r2SCAN run on Ag9Zn2Al [P4/mmm] finished: density of states within about 0.4 eV of the Fermi energy = 0.285 states/eV per atom
MS1 run on HfNi₈ [I4/mmm] finished: magnetic moment = 0.42 μB/atom
HSE06 run on MgLaRhSi2 [I-4m2] finished: density of states within about 0.4 eV of the Fermi energy = 0.334 states/eV per atom
PBEsol run on ZrCo₃Ni₃Si₆ [Cmm2] finished: density of states within about 0.4 eV of the Fermi energy = 0.671 states/eV per atom, spin polarisation of the electronic states near the Fermi level = 1.24 %, max. atomic spin moment ms = 0.111 μB, alloy formation enthalpy from the P6/mmm parent compounds ZrCo₆Si₆ and ZrNi₆Si₆ = 8.348 meV atom⁻¹